Relaxed structures from a DFT study of P on Si's site at the Si core of the basal 90° Shockley partial in SiC (P63mc)

They can include metastable forms and reference structures, such as a clean host or a free molecule. Learned potentials proposed many of the starting structures, and made any amorphous part.

The defect in the dipole's cell (C448PSi447, charge -2, net moment 1 μB), relaxed in r2SCAN:
896
Lattice="19.5304 -20.1947 -1.4829 17.7455 20.1947 1.5496 0 0 12.3107" pbc="T T T"
C 7.014 -2.982 -0.082
Si 5.336 -2.255 -0.096
C 19.111 -17.969 -0.002
Si 20.904 -17.345 -0.014
C 15.693 -15.426 0.018
C 20.989 -15.449 0.004
Si 17.462 -14.804 0.015
Si 22.778 -14.824 0.004
C 17.502 -12.908 0.025
C 22.818 -12.918 0.025
Si 15.736 -12.281 0.029
Si 21.043 -12.283 0.025
Si 26.39 -12.306 0.044
C 10.428 -10.424 0.03
C 15.737 -10.398 0.04
C 21.053 -10.388 0.038
C 26.4 -10.39 0.047
Si 13.962 -9.785 0.04
Si 19.273 -9.758 0.041
Si 24.621 -9.738 0.043
C 8.648 -7.958 0.006
C 24.617 -7.824 0.049
Si 10.42 -7.364 0.039
C 31.817 -5.313 0.046
Si 6.936 -4.857 -0.031
Si 28.182 -4.549 0.048
C 33.746 -2.81 0.028
C 28.171 -2.58 0.042
Si 31.97 -2.139 0.032
C 13.94 -7.904 0.052
C 19.249 -7.862 0.053
C 29.974 -7.817 0.054
Si 15.695 -7.261 0.057
Si 21.022 -7.226 0.052
Si 26.402 -7.162 0.051
C 10.412 -5.512 0.06
C 15.641 -5.376 0.075
C 20.965 -5.337 0.061
C 26.385 -5.246 0.053
Si 12.138 -4.823 0.079
Si 17.39 -4.727 0.072
Si 22.736 -4.684 0.058
C 12.082 -2.936 0.123
C 17.27 -2.835 0.085
C 22.608 -2.796 0.062
Si 15.478 -2.219 0.105
Si 20.785 -2.183 0.07
Si 26.213 -2.051 0.063
C 15.245 -0.334 0.13
C 20.544 -0.302 0.071
C 25.761 -0.197 0.111
Si 18.753 0.322 0.086
Si 23.997 0.368 0.072
Si 10.319 -2.41 0.152
Si 13.422 0.278 0.184
C 9.896 -0.576 0.449
C 8.309 -0.56 1.102
Si 7.891 -2.394 1.443
C 2.939 -0.318 1.432
Si 4.762 0.293 1.377
C 4.942 2.185 1.44
Si 6.779 2.77 1.442
Si 18.246 -17.334 1.54
C 23.661 -15.468 1.539
C 18.334 -15.44 1.55
Si 20.112 -14.811 1.546
Si 7.768 -7.357 1.539
C 7.78 -5.499 1.522
C 4.442 -2.877 1.455
Si 2.718 -2.214 1.465
Si 36.69 0.333 1.541
C 6.822 4.68 1.496
Si 10.43 10.45 1.543
C 15.802 12.31 1.538
C 21.101 12.28 1.536
Si 17.585 12.932 1.534
Si 22.873 12.882 1.537
Si 12.243 12.984 1.537
C 17.649 14.824 1.519
C 22.911 14.76 1.515
Si 14.101 15.492 1.523
Si 19.437 15.451 1.51
C 19.562 17.348 1.484
Si 17.816 17.996 1.494
Si 14.831 -14.784 1.559
C 14.859 -12.896 1.567
C 20.154 -12.911 1.562
C 25.491 -12.94 1.576
Si 13.089 -12.283 1.569
Si 18.384 -12.283 1.566
Si 23.714 -12.289 1.568
C 13.088 -10.411 1.576
C 18.389 -10.393 1.578
C 23.727 -10.384 1.579
Si 11.312 -9.816 1.572
Si 16.613 -9.767 1.58
Si 21.943 -9.749 1.579
Si 27.292 -9.735 1.588
C 11.301 -7.951 1.578
C 16.587 -7.876 1.593
C 21.928 -7.847 1.589
C 27.297 -7.81 1.589
Si 13.053 -7.303 1.592
Si 18.351 -7.242 1.594
Si 23.708 -7.2 1.589
Si 29.08 -7.153 1.591
C 13.017 -5.427 1.614
C 18.291 -5.355 1.607
C 23.663 -5.305 1.595
C 29.094 -5.224 1.587
Si 9.542 -4.922 1.601
Si 14.75 -4.754 1.618
Si 20.052 -4.71 1.603
Si 25.446 -4.632 1.593
Si 30.926 -4.645 1.583
C 14.647 -2.86 1.644
C 19.924 -2.819 1.611
C 31.004 -2.752 1.575
C 25.34 -2.742 1.595
Si 18.12 -2.2 1.623
Si 34.675 -2.182 1.563
Si 23.474 -2.145 1.601
Si 29.206 -2.015 1.577
C 17.902 -0.315 1.631
C 23.156 -0.277 1.604
C 34.897 -0.29 1.554
C 29.607 -0.171 1.564
Si 21.385 0.336 1.61
Si 31.39 0.382 1.564
P 26.628 0.492 1.603
C 10.507 2.086 1.644
C 15.929 2.203 1.63
C 21.233 2.231 1.601
C 26.423 2.328 1.588
C 31.589 2.274 1.567
Si 12.301 2.771 1.638
Si 17.695 2.837 1.612
Si 22.978 2.874 1.593
Si 33.356 2.876 1.562
Si 28.174 2.982 1.575
C 12.235 4.675 1.596
C 17.609 4.727 1.591
C 22.914 4.76 1.583
C 28.173 4.845 1.575
Si 8.627 5.293 1.559
Si 14.019 5.334 1.592
Si 19.378 5.363 1.584
Si 24.666 5.414 1.58
Si 29.945 5.431 1.574
C 8.637 7.225 1.553
C 13.99 7.242 1.572
C 19.337 7.257 1.57
C 24.642 7.29 1.573
C 29.952 7.309 1.579
Si 12.204 7.87 1.566
Si 17.558 7.88 1.569
Si 22.87 7.885 1.569
Si 28.178 7.907 1.577
C 12.206 9.782 1.551
C 17.55 9.771 1.555
C 22.857 9.761 1.558
Si 15.777 10.41 1.551
Si 21.09 10.392 1.553
Si 26.398 10.37 1.566
C 9.558 -3.09 1.663
Si 12.865 -2.262 1.671
Si 16.097 0.309 1.657
C 12.572 -0.378 1.752
Si 10.703 0.185 1.886
Si 7.492 0.207 2.751
C 5.623 -0.36 2.886
Si 6.936 -4.857 3.047
C 7.014 -2.982 2.995
Si 5.336 -2.255 2.981
Si 2.078 0.321 2.982
C 7.686 2.106 2.97
C 2.248 2.214 3.001
Si 4.058 2.828 2.988
Si 5.932 5.337 3.037
Si 22.072 15.419 3.046
C 16.905 17.363 3.038
C 19.112 -17.968 3.075
Si 20.904 -17.344 3.063
C 15.696 -15.424 3.096
C 20.989 -15.449 3.081
Si 17.464 -14.803 3.092
Si 22.779 -14.823 3.082
C 17.503 -12.907 3.103
C 22.818 -12.918 3.102
Si 15.736 -12.28 3.107
Si 21.043 -12.283 3.103
Si 26.39 -12.306 3.122
C 10.428 -10.423 3.108
C 15.737 -10.398 3.117
C 21.053 -10.388 3.116
C 26.4 -10.39 3.125
Si 13.962 -9.785 3.117
Si 19.273 -9.758 3.119
Si 24.621 -9.738 3.12
C 8.648 -7.958 3.084
C 13.94 -7.904 3.129
C 19.249 -7.862 3.13
C 24.617 -7.823 3.127
C 29.974 -7.817 3.131
Si 10.42 -7.364 3.116
Si 15.695 -7.261 3.135
Si 21.022 -7.226 3.13
Si 26.402 -7.161 3.128
C 10.412 -5.512 3.138
C 20.965 -5.337 3.139
C 31.817 -5.314 3.122
C 26.385 -5.246 3.13
Si 17.39 -4.727 3.15
Si 22.736 -4.684 3.136
Si 28.183 -4.548 3.126
C 22.609 -2.796 3.141
C 33.746 -2.81 3.105
C 28.172 -2.58 3.121
Si 20.786 -2.183 3.149
Si 26.214 -2.05 3.125
Si 31.971 -2.139 3.11
C 32.257 -0.259 3.096
C 25.766 -0.197 3.096
Si 34.041 0.347 3.092
Si 24 0.368 3.133
C 34.214 2.24 3.097
C 23.849 2.26 3.13
C 29.007 2.39 3.117
Si 9.543 2.695 3.136
Si 20.35 2.849 3.141
Si 25.568 2.936 3.137
Si 30.761 2.928 3.11
C 9.528 4.63 3.115
C 14.932 4.712 3.135
C 20.27 4.738 3.125
C 25.547 4.81 3.113
C 30.815 4.811 3.112
Si 11.319 5.301 3.127
Si 16.708 5.354 3.128
Si 22.03 5.376 3.121
Si 27.303 5.445 3.116
C 11.31 7.224 3.106
C 16.669 7.253 3.11
C 21.993 7.265 3.11
C 27.294 7.315 3.115
Si 9.531 7.874 3.092
Si 14.884 7.876 3.108
Si 20.22 7.88 3.107
Si 25.521 7.899 3.111
C 9.537 9.795 3.082
C 14.882 9.774 3.093
C 20.207 9.765 3.094
C 25.511 9.765 3.105
Si 13.105 10.423 3.088
Si 18.439 10.403 3.091
Si 23.739 10.378 3.096
C 13.128 12.331 3.077
C 18.459 12.299 3.075
C 23.74 12.254 3.08
Si 14.921 12.949 3.074
Si 20.236 12.916 3.072
C 14.981 14.842 3.062
C 20.293 14.805 3.053
Si 16.781 15.467 3.055
C 15.642 -5.376 3.152
Si 12.138 -4.823 3.157
C 12.082 -2.936 3.201
C 17.27 -2.835 3.164
Si 10.319 -2.41 3.23
Si 15.478 -2.219 3.183
C 15.245 -0.334 3.208
C 20.544 -0.302 3.153
Si 18.753 0.322 3.166
Si 28.788 0.521 3.156
C 13.239 2.171 3.188
C 18.593 2.216 3.152
Si 15.014 2.819 3.166
Si 13.422 0.278 3.262
C 9.895 -0.576 3.526
C 8.309 -0.56 4.18
C 4.442 -2.877 4.533
Si 7.891 -2.394 4.52
Si 2.718 -2.214 4.542
C 2.939 -0.318 4.509
Si 4.762 0.293 4.454
C 4.942 2.185 4.517
Si 6.779 2.77 4.52
Si 18.249 -17.333 4.618
C 23.661 -15.468 4.616
C 18.335 -15.439 4.628
Si 14.834 -14.781 4.637
Si 20.113 -14.811 4.624
C 14.861 -12.894 4.645
C 20.155 -12.911 4.639
Si 13.091 -12.28 4.647
Si 18.384 -12.283 4.643
Si 23.714 -12.289 4.645
Si 11.312 -9.815 4.649
Si 7.767 -7.357 4.616
C 7.78 -5.499 4.6
Si 34.676 -2.182 4.64
C 34.898 -0.29 4.629
Si 36.691 0.333 4.617
Si 31.432 0.381 4.648
C 31.599 2.276 4.646
Si 33.362 2.879 4.64
C 6.822 4.68 4.573
Si 8.627 5.293 4.637
C 8.637 7.225 4.63
C 13.99 7.242 4.649
C 19.337 7.257 4.648
C 24.643 7.289 4.649
Si 12.204 7.87 4.643
Si 17.559 7.88 4.647
Si 22.871 7.885 4.647
C 12.206 9.782 4.628
C 17.55 9.771 4.632
C 22.857 9.761 4.636
Si 10.43 10.45 4.621
Si 15.777 10.41 4.629
Si 21.091 10.392 4.631
Si 26.398 10.37 4.644
C 15.802 12.31 4.615
C 21.101 12.28 4.614
Si 17.585 12.932 4.612
Si 22.873 12.882 4.614
Si 12.243 12.984 4.613
C 17.649 14.824 4.596
C 22.911 14.76 4.593
Si 14.101 15.491 4.6
Si 19.437 15.451 4.588
C 19.562 17.348 4.561
Si 17.816 17.996 4.571
C 18.019 19.892 4.557
C 25.491 -12.94 4.654
C 13.088 -10.409 4.654
C 18.39 -10.393 4.655
C 23.727 -10.384 4.656
Si 16.613 -9.766 4.658
Si 21.943 -9.749 4.657
Si 27.292 -9.735 4.666
C 11.301 -7.95 4.656
C 16.587 -7.876 4.671
C 21.928 -7.846 4.667
C 27.297 -7.809 4.667
Si 13.053 -7.303 4.67
Si 18.351 -7.242 4.672
Si 23.709 -7.198 4.667
Si 29.081 -7.153 4.669
C 13.017 -5.427 4.692
C 18.292 -5.355 4.685
C 23.665 -5.303 4.673
C 29.096 -5.224 4.665
Si 9.542 -4.922 4.678
Si 14.75 -4.754 4.696
Si 20.052 -4.71 4.681
Si 25.447 -4.625 4.668
Si 30.929 -4.647 4.661
C 9.557 -3.09 4.741
C 14.647 -2.861 4.721
C 19.925 -2.82 4.689
C 31.013 -2.758 4.653
C 25.344 -2.73 4.666
Si 12.865 -2.262 4.748
Si 18.121 -2.2 4.701
Si 23.481 -2.143 4.678
Si 29.22 -2.016 4.661
C 17.903 -0.316 4.71
C 23.181 -0.276 4.678
C 29.687 -0.187 4.659
Si 16.097 0.309 4.736
Si 21.399 0.336 4.687
Si 26.686 0.508 4.659
C 10.507 2.086 4.722
C 15.93 2.203 4.708
C 21.237 2.23 4.679
C 26.432 2.38 4.665
Si 12.3 2.771 4.715
Si 17.695 2.837 4.691
Si 22.984 2.869 4.674
Si 28.168 3.003 4.659
C 12.235 4.675 4.674
C 17.61 4.727 4.669
C 22.917 4.757 4.66
C 28.18 4.864 4.654
Si 14.019 5.334 4.67
Si 19.378 5.363 4.663
Si 24.669 5.411 4.657
Si 29.948 5.439 4.653
C 29.955 7.315 4.657
Si 28.179 7.908 4.655
C 12.572 -0.378 4.829
Si 10.703 0.185 4.964
Si 7.492 0.207 5.829
C 5.623 -0.36 5.963
C 7.686 2.106 6.048
Si 20.905 -17.344 6.142
Si 6.936 -4.857 6.125
C 7.013 -2.982 6.073
Si 5.336 -2.255 6.059
Si 2.078 0.322 6.059
C 2.248 2.214 6.079
Si 4.058 2.828 6.066
Si 5.932 5.338 6.114
Si 20.236 12.916 6.15
C 14.981 14.841 6.14
C 20.293 14.805 6.13
Si 22.072 15.419 6.124
Si 16.781 15.467 6.133
C 16.905 17.363 6.116
C 19.114 -17.968 6.153
C 15.697 -15.423 6.173
C 20.989 -15.449 6.159
Si 17.465 -14.802 6.17
Si 22.779 -14.823 6.159
C 17.503 -12.907 6.181
C 22.818 -12.917 6.18
Si 15.737 -12.279 6.185
Si 21.043 -12.283 6.181
Si 26.39 -12.306 6.199
C 10.428 -10.422 6.186
C 15.737 -10.397 6.195
C 21.054 -10.388 6.193
C 26.4 -10.389 6.202
Si 13.962 -9.784 6.195
Si 19.273 -9.758 6.196
Si 24.621 -9.737 6.198
C 8.647 -7.958 6.161
C 13.94 -7.903 6.207
C 19.25 -7.862 6.208
C 24.617 -7.823 6.204
C 29.974 -7.817 6.209
Si 10.42 -7.364 6.194
Si 15.695 -7.261 6.213
Si 21.023 -7.225 6.208
Si 26.401 -7.159 6.205
C 10.411 -5.512 6.216
C 15.642 -5.376 6.23
C 20.966 -5.336 6.217
C 31.818 -5.315 6.2
C 26.385 -5.242 6.207
Si 12.138 -4.823 6.235
Si 17.39 -4.727 6.227
Si 22.738 -4.683 6.214
Si 28.184 -4.546 6.204
C 17.271 -2.835 6.241
C 22.613 -2.795 6.218
C 33.751 -2.812 6.183
C 28.176 -2.582 6.198
Si 20.79 -2.183 6.226
Si 31.978 -2.139 6.188
Si 26.213 -2.042 6.209
C 20.554 -0.302 6.229
C 32.28 -0.261 6.18
C 25.789 -0.222 6.204
Si 18.759 0.322 6.243
Si 34.054 0.347 6.174
Si 24.034 0.359 6.215
Si 28.802 0.528 6.19
C 18.595 2.216 6.23
C 34.219 2.241 6.176
C 23.857 2.256 6.208
C 29.018 2.402 6.191
Si 9.543 2.695 6.214
Si 15.014 2.819 6.244
Si 20.353 2.849 6.218
Si 25.577 2.941 6.206
Si 30.767 2.933 6.187
C 9.527 4.63 6.193
C 14.932 4.712 6.213
C 20.271 4.737 6.203
C 25.546 4.818 6.196
C 30.82 4.817 6.189
Si 11.319 5.301 6.204
Si 16.708 5.354 6.205
Si 22.032 5.375 6.198
Si 27.303 5.451 6.194
C 11.31 7.224 6.184
C 16.669 7.253 6.188
C 21.994 7.264 6.187
C 27.294 7.32 6.193
Si 9.531 7.874 6.17
Si 14.884 7.876 6.186
Si 20.221 7.88 6.185
Si 25.521 7.899 6.189
C 9.537 9.795 6.159
C 14.882 9.774 6.17
C 20.208 9.765 6.172
C 25.51 9.765 6.182
Si 13.105 10.423 6.166
Si 18.439 10.403 6.168
Si 23.739 10.378 6.174
C 13.128 12.331 6.154
C 18.459 12.298 6.153
C 23.74 12.254 6.158
Si 14.921 12.949 6.152
C 12.082 -2.936 6.278
Si 10.319 -2.41 6.308
Si 15.478 -2.219 6.261
C 15.245 -0.334 6.286
Si 13.422 0.278 6.34
C 13.239 2.171 6.266
C 9.895 -0.576 6.604
C 8.309 -0.56 7.257
Si 4.761 0.293 7.532
C 4.442 -2.877 7.61
Si 7.891 -2.394 7.598
Si 2.717 -2.214 7.62
C 2.938 -0.318 7.588
C 4.942 2.185 7.595
Si 6.779 2.77 7.598
C 19.562 17.348 7.639
Si 17.817 17.996 7.649
C 18.019 19.892 7.635
Si 18.249 -17.333 7.696
C 23.661 -15.468 7.694
C 18.335 -15.439 7.706
Si 14.834 -14.781 7.714
Si 20.113 -14.811 7.702
C 14.86 -12.894 7.722
C 20.155 -12.91 7.717
C 25.491 -12.94 7.731
Si 13.091 -12.28 7.724
Si 18.384 -12.283 7.721
Si 23.714 -12.288 7.723
C 13.088 -10.41 7.732
C 18.39 -10.393 7.733
C 23.727 -10.384 7.734
Si 11.312 -9.815 7.727
Si 16.613 -9.766 7.736
Si 21.943 -9.749 7.735
Si 27.292 -9.734 7.744
C 11.301 -7.95 7.734
C 16.587 -7.876 7.749
C 21.928 -7.847 7.745
C 27.297 -7.808 7.745
Si 7.767 -7.357 7.694
Si 13.053 -7.303 7.748
Si 18.351 -7.242 7.75
Si 23.708 -7.198 7.745
Si 29.081 -7.152 7.746
C 7.78 -5.499 7.678
C 29.096 -5.225 7.742
Si 25.447 -4.626 7.748
Si 30.929 -4.647 7.738
C 31.014 -2.757 7.73
Si 34.678 -2.182 7.718
Si 29.219 -2.015 7.731
C 34.905 -0.291 7.711
C 29.686 -0.185 7.714
Si 36.694 0.333 7.697
Si 31.434 0.381 7.717
C 31.602 2.276 7.722
C 26.432 2.379 7.742
Si 22.988 2.867 7.748
Si 33.364 2.879 7.717
Si 28.169 3.002 7.729
C 6.822 4.68 7.651
C 17.61 4.727 7.746
C 22.918 4.757 7.738
C 28.18 4.865 7.73
Si 8.627 5.293 7.714
Si 14.019 5.334 7.747
Si 19.379 5.363 7.74
Si 24.669 5.414 7.735
Si 29.948 5.44 7.729
C 8.637 7.225 7.708
C 13.99 7.242 7.727
C 19.337 7.257 7.726
C 24.642 7.292 7.729
C 29.956 7.316 7.734
Si 12.204 7.871 7.721
Si 17.559 7.879 7.724
Si 22.871 7.885 7.725
Si 28.179 7.909 7.733
C 12.206 9.782 7.706
C 17.551 9.771 7.71
C 22.856 9.761 7.714
Si 10.43 10.45 7.698
Si 15.777 10.41 7.707
Si 21.09 10.392 7.708
Si 26.397 10.37 7.722
C 15.802 12.31 7.693
C 21.101 12.281 7.692
Si 17.585 12.932 7.689
Si 22.873 12.882 7.692
Si 12.243 12.984 7.692
C 17.649 14.824 7.674
C 22.91 14.76 7.671
Si 14.103 15.49 7.678
Si 19.437 15.451 7.666
C 13.017 -5.427 7.77
C 18.292 -5.355 7.762
C 23.664 -5.304 7.751
Si 9.542 -4.922 7.756
Si 14.75 -4.754 7.773
Si 20.053 -4.71 7.758
C 9.557 -3.09 7.818
C 14.647 -2.861 7.799
C 19.926 -2.82 7.766
C 25.345 -2.738 7.751
Si 12.865 -2.262 7.826
Si 18.122 -2.2 7.778
Si 23.487 -2.142 7.756
C 17.905 -0.316 7.786
C 23.187 -0.275 7.759
Si 16.099 0.309 7.813
Si 21.406 0.336 7.765
Si 26.675 0.503 7.765
C 10.507 2.086 7.799
C 15.93 2.203 7.785
C 21.239 2.23 7.756
Si 12.3 2.771 7.793
Si 17.696 2.837 7.768
C 12.234 4.675 7.752
C 12.572 -0.378 7.907
Si 10.703 0.185 8.042
Si 7.492 0.207 8.906
C 5.623 -0.36 9.041
Si 5.336 -2.255 9.137
Si 2.078 0.322 9.138
C 7.686 2.106 9.126
Si 4.058 2.828 9.144
C 19.112 -17.969 9.232
Si 20.904 -17.344 9.22
C 20.989 -15.449 9.237
Si 17.464 -14.803 9.248
Si 22.778 -14.823 9.237
C 8.648 -7.958 9.239
Si 6.936 -4.857 9.202
C 7.013 -2.982 9.151
Si 28.8 0.527 9.229
C 2.248 2.214 9.157
Si 5.932 5.338 9.192
Si 9.531 7.874 9.248
C 9.537 9.796 9.237
C 14.882 9.774 9.248
C 20.207 9.765 9.249
Si 13.105 10.423 9.243
Si 18.439 10.403 9.246
C 13.129 12.331 9.232
C 18.459 12.298 9.231
C 23.74 12.254 9.235
Si 14.921 12.948 9.23
Si 20.236 12.916 9.227
C 14.981 14.841 9.218
C 20.292 14.806 9.208
Si 22.072 15.419 9.202
Si 16.781 15.467 9.211
C 16.907 17.362 9.194
C 15.695 -15.424 9.251
C 17.502 -12.907 9.259
C 22.818 -12.918 9.258
Si 15.736 -12.28 9.263
Si 21.043 -12.283 9.259
Si 26.39 -12.306 9.277
C 10.428 -10.423 9.264
C 15.737 -10.398 9.273
C 21.054 -10.388 9.271
C 26.4 -10.389 9.28
Si 13.962 -9.785 9.274
Si 19.273 -9.758 9.274
Si 24.621 -9.737 9.276
C 13.94 -7.904 9.285
C 19.25 -7.862 9.286
C 24.617 -7.823 9.282
C 29.974 -7.817 9.287
Si 10.42 -7.364 9.272
Si 15.695 -7.261 9.29
Si 21.023 -7.225 9.285
Si 26.401 -7.159 9.284
C 10.411 -5.512 9.293
C 15.642 -5.377 9.308
C 20.966 -5.336 9.294
C 31.818 -5.315 9.278
C 26.385 -5.243 9.287
Si 12.138 -4.823 9.312
Si 17.39 -4.727 9.305
Si 22.738 -4.683 9.291
Si 28.184 -4.546 9.28
C 17.271 -2.835 9.318
C 22.613 -2.795 9.295
C 33.75 -2.812 9.261
C 28.175 -2.582 9.275
Si 15.478 -2.219 9.338
Si 20.79 -2.183 9.303
Si 31.977 -2.139 9.265
Si 26.213 -2.043 9.29
C 20.553 -0.302 9.305
C 32.277 -0.261 9.256
C 25.788 -0.221 9.317
Si 18.758 0.322 9.319
Si 34.052 0.347 9.251
Si 24.032 0.36 9.301
C 13.239 2.171 9.343
C 18.595 2.216 9.307
C 34.218 2.241 9.254
C 23.857 2.256 9.288
C 29.016 2.401 9.263
Si 9.543 2.695 9.292
Si 15.014 2.819 9.321
Si 20.352 2.849 9.294
Si 25.576 2.942 9.278
Si 30.766 2.932 9.26
C 9.527 4.63 9.271
C 14.932 4.712 9.29
C 20.271 4.737 9.28
C 25.546 4.819 9.275
C 30.819 4.816 9.266
Si 11.319 5.301 9.282
Si 16.708 5.354 9.282
Si 22.032 5.375 9.274
Si 27.303 5.451 9.269
C 11.31 7.224 9.262
C 16.669 7.253 9.265
C 21.994 7.264 9.265
C 27.294 7.32 9.271
Si 14.884 7.876 9.263
Si 20.221 7.88 9.262
Si 25.521 7.899 9.267
C 25.51 9.765 9.261
Si 23.739 10.378 9.251
C 12.082 -2.936 9.356
Si 10.319 -2.41 9.385
C 15.245 -0.334 9.362
Si 13.422 0.278 9.417
C 9.895 -0.576 9.682
C 8.309 -0.56 10.335
Si 4.762 0.293 10.61
C 4.442 -2.877 10.688
Si 7.891 -2.394 10.676
Si 2.718 -2.214 10.698
C 2.939 -0.318 10.665
C 4.942 2.185 10.673
Si 6.779 2.77 10.675
C 6.822 4.68 10.729
C 22.91 14.76 10.748
Si 19.437 15.451 10.743
C 19.562 17.348 10.717
Si 17.817 17.996 10.728
C 18.019 19.892 10.715
Si 18.246 -17.334 10.774
C 23.661 -15.468 10.772
C 18.333 -15.44 10.784
Si 14.831 -14.784 10.792
Si 20.112 -14.811 10.78
C 14.858 -12.897 10.8
C 20.154 -12.911 10.795
C 25.491 -12.94 10.809
Si 13.089 -12.283 10.802
Si 18.384 -12.283 10.799
Si 23.714 -12.289 10.801
C 13.088 -10.411 10.81
C 18.389 -10.393 10.811
C 23.727 -10.384 10.812
Si 11.312 -9.816 10.805
Si 16.613 -9.767 10.814
Si 21.943 -9.749 10.812
Si 27.292 -9.735 10.821
C 11.301 -7.951 10.811
C 16.587 -7.876 10.827
C 21.928 -7.846 10.822
C 27.297 -7.81 10.822
Si 7.768 -7.357 10.772
Si 13.053 -7.303 10.825
Si 18.351 -7.242 10.827
Si 23.709 -7.198 10.822
Si 29.081 -7.153 10.824
C 7.78 -5.499 10.755
C 13.017 -5.427 10.847
C 18.292 -5.355 10.84
C 23.664 -5.303 10.828
C 29.095 -5.224 10.82
Si 9.542 -4.922 10.834
Si 20.052 -4.71 10.836
Si 25.447 -4.625 10.829
Si 30.929 -4.647 10.816
C 19.925 -2.82 10.843
C 31.011 -2.757 10.807
C 25.343 -2.731 10.835
Si 34.675 -2.182 10.797
Si 23.48 -2.143 10.834
Si 29.218 -2.018 10.803
C 23.178 -0.277 10.84
C 34.897 -0.29 10.791
C 29.677 -0.187 10.774
Si 21.397 0.336 10.843
Si 36.69 0.333 10.776
Si 31.427 0.38 10.789
C 21.236 2.23 10.834
C 31.597 2.275 10.798
C 26.429 2.38 10.82
Si 17.695 2.837 10.845
Si 22.983 2.869 10.822
Si 33.361 2.878 10.794
Si 28.167 3.001 10.801
C 12.235 4.675 10.829
C 17.61 4.727 10.824
C 22.917 4.758 10.816
C 28.18 4.863 10.806
Si 8.627 5.293 10.792
Si 14.019 5.334 10.825
Si 19.378 5.363 10.817
Si 24.669 5.411 10.813
Si 29.948 5.439 10.805
C 8.637 7.225 10.786
C 13.99 7.242 10.805
C 19.337 7.257 10.803
C 24.643 7.289 10.808
C 29.955 7.315 10.811
Si 12.204 7.87 10.799
Si 17.559 7.88 10.802
Si 22.871 7.885 10.803
Si 28.179 7.907 10.811
C 12.206 9.782 10.784
C 17.55 9.771 10.788
C 22.857 9.761 10.792
Si 10.43 10.45 10.776
Si 15.777 10.41 10.784
Si 21.091 10.392 10.786
Si 26.398 10.37 10.799
C 15.802 12.31 10.771
C 21.101 12.28 10.77
Si 17.585 12.932 10.767
Si 22.873 12.882 10.77
Si 12.243 12.984 10.769
C 17.649 14.824 10.752
Si 14.102 15.49 10.755
Si 14.75 -4.754 10.851
C 9.557 -3.09 10.896
C 14.647 -2.861 10.876
Si 12.865 -2.262 10.903
Si 18.12 -2.2 10.855
C 17.902 -0.316 10.863
Si 16.097 0.309 10.889
Si 26.672 0.51 10.867
C 10.507 2.086 10.877
C 15.93 2.203 10.863
Si 12.3 2.771 10.871
C 12.572 -0.378 10.984
Si 10.703 0.185 11.119
Si 7.492 0.207 11.984
C 5.623 -0.36 12.119
Si 2.078 0.321 12.215
C 7.686 2.106 12.203
C 2.248 2.214 12.235
Si 4.058 2.828 12.221
C 32.253 -0.259 12.34
Si 34.039 0.347 12.332
Si 28.786 0.52 12.282
C 34.213 2.24 12.332
C 29.006 2.388 12.338
Si 25.567 2.937 12.349
Si 30.76 2.927 12.338
C 9.528 4.63 12.348
C 30.814 4.811 12.343
Si 5.932 5.338 12.27
Si 27.303 5.445 12.347
C 11.31 7.224 12.339
C 16.669 7.253 12.343
C 21.993 7.265 12.343
C 27.294 7.314 12.349
Si 9.531 7.874 12.325
Si 14.884 7.876 12.341
Si 20.22 7.88 12.34
Si 25.521 7.898 12.345
C 9.537 9.795 12.315
C 14.882 9.774 12.326
C 20.207 9.765 12.327
C 25.511 9.765 12.338
Si 13.105 10.423 12.321
Si 18.439 10.403 12.324
Si 23.739 10.378 12.329
C 13.128 12.331 12.31
C 18.459 12.299 12.308
C 23.74 12.254 12.313
Si 14.921 12.949 12.308
Si 20.236 12.916 12.305
C 14.981 14.842 12.296
C 20.293 14.805 12.286
Si 22.072 15.419 12.279
Si 16.781 15.467 12.289
C 16.905 17.363 12.272
C 13.239 2.172 12.421
C 18.593 2.216 12.385
C 23.848 2.26 12.367
Si 9.543 2.695 12.369
Si 15.014 2.819 12.399
Si 20.35 2.849 12.372
C 14.932 4.712 12.368
C 20.27 4.738 12.358
C 25.546 4.81 12.358
Si 11.319 5.301 12.36
Si 16.708 5.354 12.36
Si 22.03 5.376 12.352
C 18.019 19.892 13.792
